Crystal, System, Method, Remark, Result
"aminated m-HfO2(001) surface with bridging NH2 and bridging OH coverages of 3.8 and 3.8 nm⁻², respectively", "surface Hf atom (bonded to 5 O and N, and to O of the adsorbate; 1.2 Å below the adsorbate-free surface's top heavy atom) beside intact adsorbed iPrOH, at a coverage of 0.95/nm²", HSE06 ΔSCF on r2SCAN+rVV10 geometries, "its lab check passed, but had no case like this; the surface is metastable, as it has a lower form; its calibration, in a metal, may not carry over; less sure for a transition metal in a compound", "EB(Hf 4f7/2) (adsorbate-free surface E_vac = 0, calibrated to one experimental line) 20.63 eV"
Ru(0001) with 1 ML of H in fcc sites, "Hf atom (in a molecule with no bond to the surface; bonded to 3 N and 5 C) of intact adsorbed HfCp(NMe2)3, at a coverage of 0.99/nm²", r2SCAN ΔSCF on r2SCAN+rVV10 geometries, "its lab check passed, but had no case like this; its calibration, in a metal, may not carry over; at best metastable, as a reacted form is lower; a charge-transfer final state, so the main line may lie higher; less sure for a transition metal in a compound", "Hf 4f7/2 BE (vs. EF, one-point calibration to experiment) 15.16 eV"
β-Si3N4 (0001) facet functionalized with NH2 at 6.0/nm² and NH at 6.0/nm², "Hf atom (in a molecule with no bond to the surface; bonded to 4 O) of intact adsorbed Hf(OtBu)4, at a coverage of 0.67/nm²", HSE06 ΔSCF on r2SCAN+rVV10 geometries, "its lab check passed, but had no case like this; its calibration, in a metal, may not carry over; less sure for a transition metal in a compound", "EB(Hf 4f7/2) (adsorbate-free surface E_vac = 0, calibrated to one experimental line) 20.74 eV"
pristine Pd(111), "Hf atom (bonded to 3 N and 5 C) of intact adsorbed HfCp(NMe2)3, at a coverage of 0.95/nm²", PBEsol ΔSCF on r2SCAN+rVV10 geometries, "its lab check passed, but had no case like this; its calibration, in a metal, may not carry over; less sure for a transition metal in a compound", "Hf 4f7/2 BE (vs. EF, one-point calibration to experiment) 15.74 eV"
hydroxylated m-ZrO2(001) slab with 7.5 bridge-bonded OH per nm² of surface, "Hf atom (in C7H12HfNO; bonded to O, N and 5 C, and to 3 O of the surface) of the adsorbed product of the step O-Hf(C5H5)(NMe2)2* + H2O → O-Hf(C5H5)(NMe2)(OH)* + HNMe2 (earlier: HfCp(NMe2)3 binds at O-H and loses NMe2 as HNMe2), at a coverage of 0.93/nm²", r2SCAN ΔSCF on r2SCAN+rVV10 geometries, "its lab check passed, but had no case like this; its calibration, in a metal, may not carry over; the product may have lower forms; less sure for a transition metal in a compound", "EB(Hf 4f7/2) (adsorbate-free surface E_vac = 0, calibrated to one experimental line) 21.47 eV"
pristine Cu(111), "Hf atom (bonded to 4 N, and to Cu of the surface) of intact adsorbed Hf(NEtMe)4, at a coverage of 0.67/nm²", r2SCAN ΔSCF on r2SCAN+rVV10 geometries, "its lab check passed, but had no case like this; its calibration, in a metal, may not carry over; less sure for a transition metal in a compound", "Hf 4f7/2 BE (vs. EF, one-point calibration to experiment) 15.61 eV"
α-cristobalite SiO2(101) with 4.9 single silanols per nm², "Hf atom (in C8H20HfN2; bonded to 2 N, and to 2 O of the surface) of the adsorbed product of the step O-Hf(NEt2)3* + H → O-Hf(NEt2)2* + HNEt2 (earlier: Hf(NEt2)4 binds at O-H and loses NEt2 as HNEt2), coverage 0.61 per nm²", HSE06 ΔSCF on r2SCAN+rVV10 geometries, "its lab check passed, but had no case like this; its calibration, in a metal, may not carry over; the product may have lower forms; about the mean of a spin-split line; less sure for a transition metal in a compound", "EB(Hf 4f7/2) (adsorbate-free surface E_vac = 0, calibrated to one experimental line) 20.39 eV"
"bare cubic TaN(100), distorted", "Hf atom (bonded to 4 N, and to N of the surface) of intact adsorbed Hf(NMe2)4, coverage 0.65 per nm²", RPBE ΔSCF on r2SCAN+rVV10 geometries, "its lab check passed, but had no case like this; the thin slab distorts; the surface is metastable, as it has a lower form; the slab is probably too thin, so it may be 0.4 eV off; its calibration, in a metal, may not carry over; less sure for a transition metal in a compound", "Hf 4f7/2 BE (vs. EF, one-point calibration to experiment) 15.77 eV"